| Crystal | Symmetry | Method | Formation energy from the elements [eV/atom] |
|---|---|---|---|
| orthorhombic Cs2Se3S2 | No. 19 | r²SCAN+rVV10 | -0.72 |